First-principles data

1. Te (space group R-3), at 1.5 GPa: EV93 hole mass (harmonic mean over directions) 0.176 m_e [observed: Te (P3121) at ambient pressure: hole mass = 0.19 m_e]
2. H6InGaN2F6 (space group Cm): mBJ (remark: doubtful) hole mass (harmonic mean over directions) 5.789 m_e
3. Cu7LiO4 (space group C2/m): DFT (r2SCAN) (remark: doubtful) hole mass (harmonic mean over directions) 0.527 m_e
4. PtNa2S2 (space group Immm), -1.6% uniaxial strain along [010]: optPBE-vdW hole mass (harmonic mean over directions) 1.203 m_e, energy relative to the unstrained cell 1.384 meV/atom, uniaxial stress, positive in tension -1.226 GPa